bare (110) face of tungsten, HfI4 adsorbed on a full inhibitor layer of ethanol (bound by EtOH → C2H5O* + ½ H2; 6.7 per nm²), less one molecule per cell,, 1.48 nm² cell by transition-state theory on r2SCAN+rVV10 (remark: not checked against measurements; the reference layer relaxed to a lower form; with estimated vibrations) → log10 of the first-order rate constant for molecular desorption in s⁻¹ at 150 °C 12.4
amorphous SiO$_2$ surface bearing 4.1 OH groups per nm², (cyclopentadienyl)tris(dimethylamido)hafnium adsorbed on a full inhibitor layer of 1,3-dimethylimidazol-2-ylidene (bound by IMe + H* → C5H9N2*; 0.7 per nm²), 1.45 nm² cell by transition-state theory on ωB97M-V//r2SCAN+rVV10 (remark: not checked against measurements; one patch of a glass that a learned potential made; the slab has a lower form; with estimated vibrations) → log10 of the first-order rate constant for molecular desorption in s⁻¹ at 150 °C 10.9, log10 of the first-order rate constant for molecular desorption in s⁻¹ at 250 °C 12.8